Computed values

## Ba2La2Ag2SeS5 (space group Cm)
r2SCAN results
effective mass of electrons: 0.50 mₑ

## KVBr5Cl (space group Imm2)
PBEsol results
remark: doubtful
effective mass of electrons: 1.38 mₑ

## Fr2MoOCl5 (space group I4mm)
HLE17 results
remark: doubtful
effective mass of electrons: 7.12 mₑ

## InAlSe3 (space group R3c)
r2SCAN results
effective mass of electrons: 0.08 mₑ

## CaGeF6 (space group Fm-3m)
TASK results
effective mass of electrons: 0.93 mₑ

## Be2SnSiP4 (space group I-4)
LDA results
effective mass of electrons: 0.33 mₑ

## Hg3TeS2 (space group C2)
r2SCAN results
effective mass of electrons: 0.57 mₑ

## BAl3Sb4 (space group P-4m2)
LDA results
remark: doubtful: the gap is so narrow that the bands may be inverted
effective mass of electrons: 0.11 mₑ

## Sc2SiGeS6 (space group R3)
rev-vdW-DF2 results
effective mass of electrons: 1.41 mₑ

## SrVZnF6 (space group P312)
WC results
effective mass of electrons: 0.68 mₑ

## Ga5PAs4 (space group I-4m2)
LDA results
effective mass of electrons: 0.03 mₑ

## FrAgCu2TeSe (space group C2/m), superlattice, 2/2 stacking
TASK results
effective mass of electrons: 0.56 mₑ